Calculated properties

Within rev-vdW-DF2, Rh(cyclo[C(CHCH3)CHCHCHCH])(chd)* dissociation on Rh(211) (forming Rh(chd)* + cyclo[C(CHCH3)CHCHCHCH]*) (chd: 1,3-cyclohexadiene) (remark: this method missed its lab check) is found to have an activation barrier from the adsorbed reactant of 0.35 eV. Within optB88-vdW//r²SCAN+rVV10, the reaction Hf(NMe2)4 → C8H23HfN4* + H* (by C-H scission; Hf(NMe2)4 = tetrakis(dimethylamido)hafnium) at a full inhibitor layer of iodoethane (bound by EtI → C2H5* + I*; 2.7 per nm²), less one molecule per cell, on Cu(111) (clean surface) (1.48 nm² cell) (remark: not checked against measurements; an unconfirmed saddle) is found to have a transition-state energy (relative to the separated reactants) of -0.45 eV and an activation barrier (from the adsorbed state) of 0.77 eV. the ionization of neutral ZnF2(H2O)4 in water yielding the ZnF2(OH)(H2O)⁻ anion, H⁺ and 2 H2O was studied in ωB97M-V/SMD//B3LYP-D4 with no outer waters and a literature proton hydration energy (remark: this method missed its lab check; the method's mean absolute error on like measurements is 4.1 log units), where its pKa at 25 °C equals 6.2 and its standard Gibbs energy of reaction at 25 °C equals 35.6 kJ/mol. atomic H adsorbed on amorphous SiO2 with 4.1 F per nm² (coverage 0.69 per nm²) was studied in HSE06-D3//r²SCAN+rVV10 (remark: not checked against measurements; distant slab atoms move, so it may depend on the cell's size; one small patch, and a learned potential made the glass; the surface is metastable, as it has a lower form; a bond of the surface opens), where its adsorption energy (negative if bound) equals -0.32 eV and its adsorption energy (against half a free H2 molecule) equals 1.94 eV. Within DD-PBE0 on HSE06 geometries, the vacancy–Ge complex (V_Al–Ge_Al) in alpha-Al2O3 (charge +1, spin 3/2, about C3 symmetry, nucleus: O with 3 Al at 1.87 to 1.94 Å, with the most spin, mean of 3 alike) (remark: a state with opposed spins is lower; the ground state is unsure) is found to have an isotropic ¹⁷O hyperfine coupling a of -18.0 MHz, an axial ¹⁷O hyperfine coupling b (A∥ = a + 2b) of -42.3 MHz, a quadrupole coupling eQVzz/h of ¹⁷O of -13.9 MHz and a net spin on the atom (in its Voronoi cell) of 0.821 electrons. The reaction O-H* + HfCl4 → O-HfCl3* + HCl at a full inhibitor layer of bis(dimethylamino)dimethylsilane (bound by SiMe2(NMe2)2 + H* → SiC4H12N* + C2H7N; 2.0 per nm²) on β-Si3N4(0001) with 6.0 OH and 6.0 NH per nm² (1.50 nm² cell) was studied in rev-vdW-DF2//r²SCAN+rVV10 (remark: not checked against measurements; the slab has a lower form), where its transition-state energy (relative to the separated reactants) equals 0.81 eV, its activation barrier (from the adsorbed state) equals 1.48 eV, its shift of the transition-state energy by the inhibitor (inhibited less uninhibited surface, each at its best site) equals 0.51 eV, its reaction energy (from the separated reactants to the adsorbed products) equals 0.73 eV and its reaction energy (from the separated reactants to the separated products) equals 0.76 eV. Si diffusion in bulk bcc Mo was studied in RPBE (remark: the same calculation in r2SCAN missed its lab check), where its activation energy including any defect formation equals 3.79 eV. the gas-phase ion-pair formation e⁻ + Pt(MeCp)Me2 → PtMe2⁺ + MeCp⁻ + e⁻ was studied in ωB97M-V//ωB97X-D3(BJ) (remark: not checked against measurements), where its thermochemical threshold energy at 0 K equals 9.04 eV. CH2CNHCH on the (0001) surface of ruthenium was studied in rev-vdW-DF2, where its shortest bond from adsorbate C to surface Ru equals 2.02 Å, its shortest bond from adsorbate N to surface Ru equals 2.21 Å, its longest C-H bond length within the adsorbate equals 1.10 Å, its longest C-N bond length within the adsorbate equals 1.42 Å, its N-H bond length within the adsorbate equals 1.03 Å and its C-C bond length within the adsorbate equals 1.43 Å. Within r2SCAN, the vacancy–Y complex (V_Al–Y_Al) in wurtzite AlN (net spin 1 μB at charge -2 and 0 μB at charge -3, in a metastable form at charge -3) (remark: such energies were too low in their lab check) is found to have a vertical emission energy if radiative (electron capture at charge -2) of 1.63 eV, a vertical photoionization energy (electron release from charge -3) of 3.31 eV, a vertical emission energy if radiative (hole capture at charge -3) of 1.60 eV and a vertical photoionization energy (hole release from charge -2) of 3.27 eV. A N interstitial in SiZr (space group Cmcm) was studied in r2SCAN (remark: another form has nearly the same energy), where its relaxation volume (192-site supercell) equals 8.2 Å³, its distance from the defect atom to the nearest Zr atom equals 2.11 Å and its Bader charge of the N defect atom equals -1.66 e. Within PBE0-D3(BJ)//ωB97X-D3(BJ), the gas-phase dissociation RhCp(py) → RhCp + pyridine (py: pyridine) (remark: not checked against measurements) is found to have a bond dissociation energy at 0 K of 2.04 eV. Within r2SCAN, an In atom (neighbours O at 2.06, 2.07, 2.28, 2.29 and 2.40 Å; nearest metal Ga at 3.21 Å; 1.85 Å from the defect) at an O vacancy (charge +2; the missing O was bonded to 1 In, 1 Ga and 1 Zn; nearest metals In at 1.9 Å, Zn at 2.0 Å, Ga at 2.5 Å, Ga at 3.1 Å and Ga at 3.3 Å) in amorphous InGaZnO4 (cooled at 270 K/ps) (remark: not checked against measurements; a learned potential made the glass; without the cell's charged background, about 0.2 eV higher per unit of positive charge; with the core hole its sign may differ) is found to have an initial-state In 1s binding-energy shift (relative to its element's mean in the defect-free film) of 0.48 eV and an initial-state In 1s binding-energy shift (relative to the same atom without the defect) of 0.74 eV. Within CCSD(T)//PBE0-D3(BJ), the gas-phase reaction HfBr3 → HfBr2 + Br (remark: not checked against measurements) is found to have a bond dissociation enthalpy at 298 K of 425.1 kJ/mol. An O atom (bonded to 1 In, 1 Ga and 1 Zn; 3.82 Å from the defect) at an O vacancy (charge +2; the missing O was bonded to 2 Ga and 1 Zn; nearest metals Zn at 1.6 Å, Ga at 2.4 Å, Ga at 2.7 Å, Zn at 3.5 Å and Ga at 3.5 Å) in amorphous In-Ga-Zn oxide (In:Ga:Zn = 2:3:1) was studied in LAK on r²SCAN geometries (remark: such values missed their lab check; a learned potential made the glass), where its quadrupole coupling C_Q of ¹⁷O equals 3.67 MHz. Within rev-vdW-DF2, single Ca atom on freestanding pristine monolayer NbS2 in the 1H phase (remark: not checked against measurements) is found to have a barrier to pass through the sheet from where it lands of 4.92 eV. near-interfacial V_O in an amorphous HfO2/InGaZnO4 bilayer, both layers amorphous (5.1 Å into the amorphous InGaZnO4 from interface 1, at a site bonded to 2 Ga + 1 In + 1 Zn) was studied in HSE06 (remark: one site in one model), where its net spin moment (charge state 0) equals 0.00 μB and its shortest distance across the vacancy, Ga-Zn (charge state 0) equals 2.51 Å. Within HSE06 (partly with r²SCAN force constants) + T-matrix and Boltzmann transport, substitutional Ga on the Mg site in B1 MgO (charge +1, no free-carrier scattering) (remark: the same calculation in r2SCAN missed its lab check on dopants that give free carriers; the defect's scattering is probably a little low) is found to have a lattice thermal conductivity at 300 K (1e17 defects/cm³) of 54.8 W/(m K), a lattice thermal conductivity at 300 K (1e18 defects/cm³) of 54.7 W/(m K), a lattice thermal conductivity at 300 K (1e19 defects/cm³) of 53.4 W/(m K), a lattice thermal conductivity at 300 K (1e20 defects/cm³) of 45.0 W/(m K) and a lattice thermal conductivity at 300 K (1e21 defects/cm³) of 25.3 W/(m K). The reaction AlCl3(g) → AlCl2* + Cl* (dissociative adsorption) at two neighbouring atoms of a step's edge (bare C and bare C) on otherwise hydrogen-covered (0001) face of 4H-SiC with bilayer steps (2.62 nm² cell) was studied in rev-vdW-DF2//r²SCAN+rVV10 (remark: not checked against measurements), where its reaction energy (from the separated reactants to the product) equals -1.86 eV. An F atom (in F4HMoO; bonded to Mo, and to Hf of the surface; one of 2 alike) of the adsorbed product of the step O-MoF5* + H2O → O-MoF4(OH)* + HF (earlier: MoF6 binds at O-H and loses F as HF) on surface-hydroxylated m-HfO2(-111) (2.3 OH_t and 2.3 OH_br per nm²) (coverage 0.76 per nm²) was studied in r²SCAN on r²SCAN+rVV10 geometries (remark: the product may have lower forms), where its Bader charge of F (ground state) equals -0.73 e, its Bader charge of F (with the core hole, counting its charge) equals -0.03 e, its adsorbate's gain of Bader electrons with the core hole (which overstates the charge transfer) equals 0.22 and its range of the initial-state F 1s shifts over the like atoms (highest less lowest) equals 0.13 eV. Within ωB97X-D3(BJ), gaseous HfCl3(OtBu)⁺ (doublet, cation of: (tert-butoxo)trichlorohafnium) is found to have a zero-point energy of 3.453 eV. The band of the Si-H stretch of SiH bonded to three Si (one mode per cell) at the reacting site before the step BH3(g) + H* → BH2* + H2(g) (at a surface Ge atom next to Si) on H:Si(001)-2×1 (2.4 nm² cell) was studied in r²SCAN+rVV10, where its mean length of the stretching bonds equals 1.492 Å and its Cartesian force constant between the bond's two atoms (along the bond) equals 16.1 eV/Å². Within PBE0-D3(BJ), gaseous [BaMe2]2 is found to have a shortest Ba-C distance (centre to ligand) of 2.756 Å, a longest Ba-C distance (centre to ligand) of 2.851 Å, an intrinsic atomic orbital charge on the central Ba of 1.84 e, a Bader charge on the central Ba of 1.39 e and a distance between the two central atoms of 3.087 Å. An O atom (bonded to 3 In and 1 Zn; 3.59 Å from the defect) at interstitial H (charge -1; as a hydroxyl; nearest metals Zn at 2.5 Å, In at 2.6 Å, In at 2.6 Å, Ga at 2.7 Å and Zn at 2.9 Å) in amorphous In-Ga-Zn oxide (In:Ga:Zn = 5:1:6) was studied in r2SCAN (remark: not checked against measurements; a learned potential made the glass; it may ionize in a larger cell; metals trap two of the electrons, and in HSE06 such forms are almost never as stable as charge +1; without the cell's charged background, about 0.2 eV higher per unit of positive charge; with the core hole its sign may differ), where its initial-state O 1s binding-energy shift (relative to its element's mean in the defect-free film) equals 0.30 eV and its initial-state O 1s binding-energy shift (relative to the same atom without the defect) equals -0.02 eV.